[HSE06 hybrid DFT] GaTeCl (Pnnm): theoretical band-gap energy = 3.0 eV